Simulation summary

Task: estimate the r²SCAN result for ThTc2B2 (Fddd, orthorhombic).
Answer: E_form -0.4 eV/atom